DFT results

1. In2B3As3Sb2 (space group Imm2, No. 44): PET-OMat-S (machine-learned potential) (remark: without LO-TO splitting) ω_max(Γ) 596 1/cm